Computed values

Al(dmap)Cl2 adsorbed on Al-terminated θ-CuAl2(001) (dmap: 1-dimethylamino-2-propoxide) was studied in detailed balance with unit sticking on rev-vdW-DF2 (remark: this method missed its lab check on binding energies), where its log10 of the desorption rate constant in s⁻¹ (200 °C) equals -0.9, its log10 of the desorption rate constant in s⁻¹ (300 °C) equals 2.3 and its log10 of the desorption rate constant in s⁻¹ (400 °C) equals 4.6.
Within harmonic transition-state theory on RPBE//rev-vdW-DF2, the surface reaction MoO(OH)I2_ads → MoOI2_ads + OH_ads over Mo(110) (remark: further bonds break past the saddle) is found to have a log10 of the forward rate constant in s⁻¹ (200 °C) of 8.9, a log10 of the forward rate constant in s⁻¹ (300 °C) of 9.6, a log10 of the forward rate constant in s⁻¹ (400 °C) of 10.0 and a log10 of the backward rate constant in s⁻¹ (300 °C, per site at unit coverages) of 7.0.